First-principles data

Task: estimate the r2SCAN result for Cu2GaF6 (space group Pnnm).
Answer: bulk modulus 48 GPa